We ran an optimally tuned hybrid on ε-VO(PO$_{4}$) (space group Cc, monoclinic) and found that its computed electronic band gap is 4.25 eV. When B2 C2 Mg1 (space group Pnnm, orthorhombic) is calculated with hybrid DFT (HSE06), the computed electronic band gap is 2.25 eV. When Na2 O7 W2 (space group Cmc2$_{1}$, orthorhombic) is calculated with hybrid DFT (HSE06), the computed electronic band gap is 3.56 eV. When Cu2 Mg1 Te2 (space group R-3m, rhombohedral) (non-spin-polarized) is calculated with r2SCAN+rVV10, the computed electronic band gap is 1.16 eV. When Ag1 Ga7 O28 Si8 (space group P1, triclinic) is calculated with hybrid DFT (HSE06), the computed electronic band gap is 1.79 eV. When KSbO3 (space group R-3) is calculated with DFT (r2SCAN), the computed electronic band gap is 3.56 eV. When Mg2 O8 Sr1 V2 (space group I4$_{1}$cd, tetragonal) is calculated with an optimally tuned hybrid with spin-orbit coupling, the computed electronic band gap is 6.08 eV. When Bi1 In1 Te3 (space group P2$_{1}$/m, monoclinic) is calculated with hybrid DFT (HSE06), the computed electronic band gap is 0.70 eV. When Ga4O2(BO4)(BO3) (space group Pmn21) is calculated with DD-r2SCANH with spin-orbit coupling, the computed electronic band gap is 6.69 eV. Experimentally, Ga4O2(BO4)(BO3) (C2/m) has a band gap of 4.46 eV (powder, hydrothermal synthesis). We ran hybrid DFT (HSE06) on HfSnO4 (space group P2/c) and found that its computed electronic band gap is 5.28 eV. When Cd1 In2 Te4 (space group R-3m, rhombohedral) (non-spin-polarized) is calculated with r2SCAN+rVV10, the computed electronic band gap is 0.00 eV. When Cd1 In2 Te4 (I-4) is measured, the band gap is 1.15 eV (indirect). When BaCuSeF (space group P4/nmm) is calculated with r2SCAN+rVV10, the computed electronic band gap is 1.69 eV. Measurements on it find a band gap of 3.0 eV (298 K, bulk sample, undoped).